Calculated properties

Calculations on hexagonal Hf6CoTe2 (hafnium cobalt telluride) in P-62m, No. 189 with r2SCAN+rVV10 yield a magnetic moment per atom of 0.0 μB per atom. With r2SCAN, we obtain for hexagonal ScNbBe2C2 (scandium niobium beryllium carbide) in P-6m2, No. 187 a magnetic moment per atom of 0.0 μB per atom.